## Cu2 Mg1 Ti1 (space group Fm-3m)
HSE06 results
formation energy per atom: -0.04 eV per atom